Simulation summary

rock-salt YbSe (Fm-3m, cubic), (100) face | r2SCAN+rVV10 | work function: 2.61 eV
ThRu2B2 (Fddd), (110) surface | r2SCAN | work function: 4.40 eV
HoCuSi (P63/mmc), (10-12) surface | r2SCAN | work function: 3.28 eV
CaPdH$_{2}$ (P4/mmm, tetragonal), (110) face | r2SCAN+rVV10 | work function: 3.88 eV
La2Tl (I4/mmm), (001) surface | PBE | work function: 2.70 eV
hP16-WB$_{3}$ (P6$_{3}$/mmc, hexagonal), (10-10) face | r2SCAN | work function: 5.79 eV
MgAuSb (P4/nmm), (100) surface | r2SCAN+rVV10 | work function: 4.12 eV
CsRh$_{3}$Pb$_{5}$ (P6/mmm, hexagonal), (0001) face | PBE | work function: 1.81 eV
ThV$_{2}$Si$_{2}$ (I4/mmm, tetragonal), (112) face | r2SCAN | work function: 4.01 eV
PdPtGe (Pnma, orthorhombic), (211) face | r2SCAN | work function: 4.86 eV
Po (Pm-3m), (10-11) surface | r2SCAN+rVV10 | work function: 4.54 eV
Cs$_{2}$Pt$_{4}$CdZn (Pmma, orthorhombic), (100) face | PBE | work function: 1.33 eV